DFT results

r2SCAN run on Al3Cu2Hf3Ni in P-62m finished: interband ε2 averaged over 800–2500 nm = 39